DFT results

compound, space group, system, functional, remark, result
rutile SnO2, -, "substitutional Al on the Sn site next to substitutional Al on the Sn site, charge 0, spin 1, about C1 symmetry, nucleus: Al with 6 O at 1.84 to 2.12 Å, part of the defect, 2.12 Å from the atom with the most spin", PBEsol on HSE06 geometries, not a gapped ground state in this method; the isotropic part lacks core polarization, isotropic ²⁷Al hyperfine coupling a -12.5 MHz; axial ²⁷Al hyperfine coupling b (A∥ = a + 2b) -0.24 MHz
product complex of the gas-phase protolysis NbCp(CO)4 + HI → NbI(CO)4 + CpH, -, multiplicity = 1, PW6B95-D3(BJ)//ωB97X-D3(BJ), not checked against measurements, enthalpy at 298 K relative to the separated reactants -4.7 kJ/mol
GaSb, F-43m, "O on Sb's site at the Ga core of the 30° Shockley partial, Burgers vector 1/6⟨112⟩, line along ⟨110⟩, glide plane (111), core structure: glide set, with its core atoms paired along the line, one defect per 17.3 Å of line", r²SCAN, not checked against measurements, "transition level above the bulk valence band (+1/-1, in the bulk) 0.17 eV"
gas-phase silylation Ni(CH2CHCH2)Cp + SiHCl3 → Ni(SiCl3)Cp + CH3CHCH2, -, -, PBE0-D3(BJ)//ωB97X-D3(BJ), not checked against measurements, "activation enthalpy at 298 K (from separated reactants, triplet path) 66.1 kJ/mol"